First-principles data

Within r2SCAN, SnHf₃O₈ [No. 1] (temperature: 300, grain: 1) is found to have a largest eigenvalue of κ_lat (r2SCAN, phonon BTE, T = 300 K) of 7.65 W/(m K), an isotopically pure average lattice thermal conductivity at 300 K (r2SCAN, BTE) of 6.91 W/(m K), a proportion of heat-carrying phonon scattering due to four-phonon interactions in an r2SCAN BTE calculation at 300 K of 4.5 %, a Λ50 at 300 K (phonon BTE, r2SCAN) of 44.7 nm, a r2SCAN phonon thermal conductivity in the a direction at 300 K from Boltzmann transport theory of 7.40 W/(m K) and a lattice thermal conductivity along the b axis at 300 K (BTE, r2SCAN) of 7.36 W/(m K).
ZnCd₂CaSe₄ [No. 82] was studied in r2SCAN+rVV10, where its largest eigenvalue of κ_lat (r2SCAN, phonon BTE, T = 300 K) equals 2.11 W/(m K).
Within r2SCAN, chalcopyrite MgGeAs₂ is found to have a largest eigenvalue of κ_lat (r2SCAN, phonon BTE, T = 300 K) of 17.08 W/(m K), an isotopically pure average lattice thermal conductivity at 300 K (r2SCAN, BTE) of 16.21 W/(m K), a proportion of heat-carrying phonon scattering due to four-phonon interactions in an r2SCAN BTE calculation at 300 K of 9.6 %, a Λ50 at 300 K (phonon BTE, r2SCAN) of 169.4 nm, a r2SCAN phonon thermal conductivity in the a direction at 300 K from Boltzmann transport theory of 15.24 W/(m K) and a lattice thermal conductivity along the b axis at 300 K (BTE, r2SCAN) of 15.24 W/(m K).
Within r2SCAN, TiSn2O4 [P42/mbc] is found to have a largest eigenvalue of κ_lat (r2SCAN, phonon BTE, T = 300 K) of 5.74 W/(m K) and an increase in κL from natural abundance to isotopically pure at 300 K in r2SCAN of 1.08 %.
Within r2SCAN, Hf2TiO6 [P42/mnm] is found to have a largest eigenvalue of κ_lat (r2SCAN, phonon BTE, T = 300 K) of 8.36 W/(m K).
Within r2SCAN, MgGaF5 [C2221] is found to have a largest eigenvalue of κ_lat (r2SCAN, phonon BTE, T = 300 K) of 6.96 W/(m K).
La2HgS4 [C2/m] was studied in r2SCAN, where its largest eigenvalue of κ_lat (r2SCAN, phonon BTE, T = 300 K) equals 3.20 W/(m K).
Within r2SCAN+rVV10, ZrGeTe₄ [No. 36] is found to have a largest eigenvalue of κ_lat (r2SCAN, phonon BTE, T = 300 K) of 7.44 W/(m K).
Within r2SCAN, BaBe2N2 [I4/mcm] is found to have a largest eigenvalue of κ_lat (r2SCAN, phonon BTE, T = 300 K) of 17.12 W/(m K).
Within r2SCAN, beta-GaO₂H is found to have a largest eigenvalue of κ_lat (r2SCAN, phonon BTE, T = 300 K) of 17.12 W/(m K).
Within r2SCAN+rVV10, MgCd3Se4 [I-42m] (temperature: 300) is found to have a largest eigenvalue of κ_lat (r2SCAN, phonon BTE, T = 300 K) of 4.46 W/(m K), an isotopically pure average lattice thermal conductivity at 300 K (r2SCAN, BTE) of 4.46 W/(m K), a proportion of heat-carrying phonon scattering due to four-phonon interactions in an r2SCAN BTE calculation at 300 K of 24.0 %, a Λ50 at 300 K (phonon BTE, r2SCAN) of 132.6 nm, a r2SCAN phonon thermal conductivity in the a direction at 300 K from Boltzmann transport theory of 4.46 W/(m K) and a lattice thermal conductivity along the b axis at 300 K (BTE, r2SCAN) of 4.46 W/(m K).
Within r2SCAN, In₁₀MgO₁₆ [No. 160] is found to have a largest eigenvalue of κ_lat (r2SCAN, phonon BTE, T = 300 K) of 7.92 W/(m K).